Q: What does DFT-HSE06 give for Pd incorporated on the Si sublattice in 4H-SiC in P6$_3$mc (4H polytype, charge -2, spin 1, on the hexagonal site of Si, about C3v symmetry, nucleus: C with 3 Si at 1.80 Å and 1 Pd at 2.14 Å, 2.14 Å from the atom with the most spin) (remark: the ground state is unsure)?
A: The ¹³C hyperfine tensor eigenvalue with the smallest absolute value is -3.54 MHz, the A(¹³C) principal value (second largest in magnitude) is -3.54 MHz, the largest-magnitude principal value of the ¹³C hyperfine tensor is -4.86 MHz and the core contribution to A$_{iso}$(¹³C) is -0.74 MHz.